| crystal | space group | functional | result |
|---|---|---|---|
| tetragonal Ni2CuPb | I4/mmm | vdW-DF3-opt2 | mean atomic volume 13.8 A^3/atom |
| monoclinic Rb2ThAu2S4 | C2/m | MACE-MPA-0+D3(BJ) (machine-learned potential) | incompressibility 36 GPa |